DFT results

r²SCAN predicts that the complex of an interstitial C atom and a substitutional F_Cu defect in Cu (Fm-3m, #225) (108-site supercell, 2.61 Å apart, sharing no host neighbours, C beside 5 Cu) has a displacement of F off the lattice site of 0.81 Å.